Boltzmann equation in r2SCAN+rVV10 predicts that Cd₄SiSe₆ in Cc, monoclinic has a share of the lattice thermal conductivity that is tunnelling between modes at 300 K by the Boltzmann equation in r2SCAN of 14.44 %, a ratio of the best direction's lattice thermal conductivity to the worst's at 300 K by the Boltzmann equation in r2SCAN of 1.26, a lattice thermal conductivity in its worst direction at 300 K by the Boltzmann equation in r2SCAN of 0.85 W/(m K), a mean width of the phonons, as a share of their frequency, at 300 K by the Boltzmann equation in r2SCAN of 2.99 % and a mean lattice thermal conductivity at 300 K by the Boltzmann equation in r2SCAN of 0.97 W/(m K).
Boltzmann equation in r2SCAN+rVV10 predicts that Cd₅Te₄S in R3m, rhombohedral has a share of the lattice thermal conductivity that is tunnelling between modes at 300 K by the Boltzmann equation in r2SCAN of 4.00 %, a ratio of the best direction's lattice thermal conductivity to the worst's at 300 K by the Boltzmann equation in r2SCAN of 1.25, a lattice thermal conductivity in its worst direction at 300 K by the Boltzmann equation in r2SCAN of 2.62 W/(m K), a mean width of the phonons, as a share of their frequency, at 300 K by the Boltzmann equation in r2SCAN of 3.00 % and a mean lattice thermal conductivity at 300 K by the Boltzmann equation in r2SCAN of 3.05 W/(m K).
Boltzmann equation in r2SCAN gives Y2MoO6 in C2/c a share of the lattice thermal conductivity that is tunnelling between modes at 300 K by the Boltzmann equation in r2SCAN of 20.98 %, a ratio of the best direction's lattice thermal conductivity to the worst's at 300 K by the Boltzmann equation in r2SCAN of 1.46, a lattice thermal conductivity in its worst direction at 300 K by the Boltzmann equation in r2SCAN of 2.54 W/(m K), a mean width of the phonons, as a share of their frequency, at 300 K by the Boltzmann equation in r2SCAN of 2.37 % and a mean lattice thermal conductivity in r2SCAN at 300 K of 3.02 W/(m K).
Boltzmann equation in r2SCAN+rVV10 predicts that Mg2TeSe in R3m has a share of the lattice thermal conductivity that is tunnelling between modes at 300 K by the Boltzmann equation in r2SCAN of 0.51 %, a ratio of the best direction's lattice thermal conductivity to the worst's at 300 K by the Boltzmann equation in r2SCAN of 1.26, a lattice thermal conductivity in its worst direction at 300 K by the Boltzmann equation in r2SCAN of 10.39 W/(m K), a mean width of the phonons, as a share of their frequency, at 300 K by the Boltzmann equation in r2SCAN of 0.84 % and a mean lattice thermal conductivity at 300 K by the Boltzmann equation in r2SCAN of 12.20 W/(m K).
Boltzmann equation in r2SCAN gives MgCdTe₂ in R3m, rhombohedral a share of the lattice thermal conductivity that is tunnelling between modes at 300 K by the Boltzmann equation in r2SCAN of 1.00 %, a ratio of the best direction's lattice thermal conductivity to the worst's at 300 K by the Boltzmann equation in r2SCAN of 1.20, a lattice thermal conductivity in its worst direction at 300 K by the Boltzmann equation in r2SCAN of 5.67 W/(m K), a mean width of the phonons, as a share of their frequency, at 300 K by the Boltzmann equation in r2SCAN of 1.20 % and a mean lattice thermal conductivity in r2SCAN at 300 K of 6.4 W/(m K).
Boltzmann equation in r2SCAN gives CaB2C6 in Fmm2 a share of the lattice thermal conductivity that is tunnelling between modes at 300 K by the Boltzmann equation in r2SCAN of 1.00 %, a ratio of the best direction's lattice thermal conductivity to the worst's at 300 K by the Boltzmann equation in r2SCAN of 8.22, a lattice thermal conductivity in its worst direction at 300 K by the Boltzmann equation in r2SCAN of 10.15 W/(m K), a mean width of the phonons, as a share of their frequency, in r2SCAN at 300 K of 0.9 % and a mean lattice thermal conductivity in r2SCAN at 300 K of 55.45 W/(m K).
Boltzmann equation in r2SCAN predicts that Ba₂S₃ in I4₁md, tetragonal has a share of the lattice thermal conductivity that is tunnelling between modes at 300 K by the Boltzmann equation in r2SCAN of 29.36 %, a ratio of the best direction's lattice thermal conductivity to the worst's at 300 K by the Boltzmann equation in r2SCAN of 1.63, a lattice thermal conductivity in its worst direction at 300 K by the Boltzmann equation in r2SCAN of 0.45 W/(m K), a mean width of the phonons, as a share of their frequency, at 300 K by the Boltzmann equation in r2SCAN of 7.41 %, a mean lattice thermal conductivity at 300 K by the Boltzmann equation in r2SCAN of 0.64 W/(m K) and a mean lattice thermal conductivity in r2SCAN at 300 K in grains of 20 nm of 0.485 W/(m K).
Boltzmann equation in r2SCAN predicts that Re₄As₆Se₃ in R3m, rhombohedral has a share of the lattice thermal conductivity that is tunnelling between modes at 300 K by the Boltzmann equation in r2SCAN of 0.56 % and a mean width of the phonons, as a share of their frequency, at 300 K by the Boltzmann equation in r2SCAN of 0.28 %.